With DFT (PBEsol), we obtain for Pt2HgTe3 (space group P-3m1) a ΔE_f of -0.31 eV per atom. Calculations on ordered Sn0.125Si0.875C (space group P3m1) with SevenNet-l3i5 (machine-learned potential) yield a ΔE_f of -0.06 eV per atom. Calculations on AlGaMgO4 (space group R3m) with DFT (PBE) yield a ΔE_f of -2.36 eV per atom. Calculations on BaTiS3 (space group Pm-3m) with DFT (PBEsol) yield a ΔE_f of -1.69 eV per atom.